First-principles data

Within r²SCAN, Sc_Si in alpha-Si3N4 (6c Wyckoff site, 4 N neighbors, mean distance 1.74 Å) (remark: this charge state isn't settled) is found to have a distance from the Sc atom to its nearest neighbour, N (charge -3) of 1.99 Å and a displacement of the Sc atom from the lattice site (charge -3) of 0.16 Å.